DFT results

Cu (Fm-3m), substitutional-interstitial F-H pair (F on the Cu site), separated by 2.76 Å, 3 host atoms adjacent to both, 6 Cu around H, 108-site supercell
functional: r2SCAN
nearest H–Cu separation: 1.82 Å